Calculated properties

According to r2SCAN, Ag3NSeO3 (space group R3c, no. 161) has a field gradient Vzz (Se) of -9.03 ×10²¹ V/m², a field gradient's asymmetry (Se) of 0.00, a field gradient Vzz (O) of 16.5 ×10²¹ V/m², a field gradient's asymmetry (O) of 0.34, a quadrupole coupling size (O) of 10.2 MHz and a highest NQR line (O) of 3.01 MHz.